Formula, Symmetry, Case, Functional, Remark, Result
tetragonal Pb2TiTaO6, P4/mmm, -, GGA-PBE, -, average DOS within approximately ±0.2 eV of the Fermi level 0.306 states/eV per atom
3R-LiTiS2, R-3m, -, GGA-PBEsol, -, average DOS within approximately ±0.2 eV of the Fermi level 0.542 states/eV per atom; average band velocity magnitude at EF 3.467 10⁵ m/s; Hill-averaged shear modulus GH 48.35 GPa; isotropic Young's modulus in the Voigt–Reuss–Hill (VRH) scheme 118.4 GPa; elastic stiffness c11 159.0 GPa; elastic stiffness c12 36.06 GPa
rutile VO2, P42/mnm, -, GGA-PBEsol, -, average DOS within approximately ±0.2 eV of the Fermi level 0.503 states/eV per atom; near-EF spin polarization 82.97 %; largest atomic spin magnetic moment 1.015 Bohr magnetons
rhombohedral LaTi2BiO6, R32, +1.6% biaxial strain in the (0001) plane, DFT-LDA, -, average DOS within approximately ±0.2 eV of the Fermi level 0.372 states/eV per atom
trigonal HgZnOSe, P3m1, -, vdW-DF-cx, -, average DOS within approximately ±0.2 eV of the Fermi level 0.301 states/eV per atom; average band velocity magnitude at EF 2.720 10⁵ m/s
hexagonal Y2GaP3, P-6m2, -, WC, doubtful, average DOS within approximately ±0.2 eV of the Fermi level 0.294 states/eV per atom
tetragonal LaRhAs, I41md, +3% uniaxial strain along [110], PW91, -, average DOS within approximately ±0.2 eV of the Fermi level 0.584 states/eV per atom
rhombohedral Sn3SiGe4, R3, -, GGA-PBE, -, average DOS within approximately ±0.2 eV of the Fermi level 0.364 states/eV per atom